DFT results

| Compound | Space group | Case | Method | Remark | ²⁷Al principal hyperfine constant Aii (smallest in magnitude) [MHz] | Intermediate-magnitude principal value of the ²⁷Al hyperfine tensor [MHz] | ²⁷Al principal hyperfine constant Aii (largest in magnitude) [MHz] |
|---|---|---|---|---|---|---|---|
| alpha-Al2O3 | R-3c | Mg on Al's site next to a vacancy of Al, charge -1, spin 1/2, about C1 symmetry, nucleus: Al with 6 O at 1.85 to 1.96 Å, 3.98 Å from the atom with the most spin | HSE06 | the ground state is unsure; the isotropic part lacks core polarization | 3.37 | 3.47 | 9.21 |
| aluminum nitride | - | nitrogen–aluminum divacancy, charge +3, spin 3/2, about Cs symmetry, nucleus: Al with 4 N at 1.89 to 1.90 Å, 2.84 Å from the atom with the most spin | HSE06 | a state with opposed spins is lower; the ground state is unsure; the isotropic part lacks core polarization | 2.24 | 2.25 | 2.81 |